First-principles data

* ZrRhAg2 (space group I4/mmm): SevenNet-0 (machine-learned potential) E_f -0.31 eV atom⁻¹
* tetragonal Cr₂V (space group I4/mmm): DFT (PBEsol) E_f -0.09 eV atom⁻¹
* orthorhombic TiCaN₂ (space group Pmmn): PET-OMAD-S (machine-learned potential) E_f -1.56 eV atom⁻¹
* monoclinic CoPdSb₄ (space group P2₁/c): DFT (r2SCAN) E_f -0.17 eV atom⁻¹
* MgZnPb6S6Se2 (space group Imm2): hybrid DFT (HSE06) E_f -0.62 eV atom⁻¹
* monoclinic Nb₂NiS₄Se₂ (space group C2/m): r²SCAN+D3(BJ) E_f -0.96 eV atom⁻¹
* RaI4 (space group P-1): hybrid DFT (HSE06) (remark: doubtful: it includes the strain energy of another functional's geometry) E_f -1.26 eV atom⁻¹
* tetragonal SnAgY₂ (space group P4/mmm): rMS-RPBEl E_f -0.58 eV atom⁻¹
* Cs3RbCd2Pb2 (space group Pm): PET-OMat-S (machine-learned potential) E_f -0.18 eV atom⁻¹
* rhombohedral MoVTaC₂ (space group R3m): hybrid DFT (HSE06) (remark: doubtful: it includes the strain energy of another functional's geometry) E_f -0.46 eV atom⁻¹
* monoclinic In₅S₇ (space group C2/m): PET-MAD-S 1.6 (machine-learned potential) E_f -0.70 eV atom⁻¹
* orthorhombic Ag₃Cu₂Sc (space group Imm2): MS-PBEl (remark: doubtful: it includes the strain energy of another functional's geometry) E_f -0.14 eV atom⁻¹
* K2TaBr4I2 (space group I4/mmm): DFT (PBEsol) E_f -1.28 eV atom⁻¹
* monoclinic HgRh₂IrLa₂ (space group C2/m): DFT (PBEsol) E_f -0.54 eV atom⁻¹
* PtAu2Zn (space group P4mm): DFT-LDA (remark: doubtful: it includes the strain energy of another functional's geometry) E_f -0.20 eV atom⁻¹
* trigonal Sn₂As₂Te₅ (space group P-3m1): r²SCAN+rVV10 E_f -0.10 eV atom⁻¹
* Ba2LaRu6Sb6 (space group Fmmm): DFT (PBEsol) (remark: doubtful: it relaxed to a cell whose proportions differ from the given one's by over 8%) E_f -0.41 eV atom⁻¹
* CrAsS4 (space group C2/m): rVV10 E_f -0.38 eV atom⁻¹
* monoclinic Ga₂Zn₃Ag₂ (space group C2/m): DFT (r2SCAN) E_f 0.06 eV atom⁻¹
* Hf3TiO8 (space group Immm): SevenNet-l3i5 (machine-learned potential) E_f -3.39 eV atom⁻¹
* tetragonal Sn₄Rh (space group I4₁/acd): PET-OMAD-S (machine-learned potential) E_f -0.32 eV atom⁻¹
* Heusler GaPd₂Sc: SevenNet-l3i5 (machine-learned potential) E_f -0.87 eV atom⁻¹
* SrCoGe2O6 (space group C2/c): r²SCAN+rVV10 (remark: doubtful: it includes the strain energy of another functional's geometry) E_f -2.09 eV atom⁻¹
* tetragonal Al₅TaTi₄ (space group P4/mmm): AM05 (remark: doubtful: it includes the strain energy of another functional's geometry) E_f -0.37 eV atom⁻¹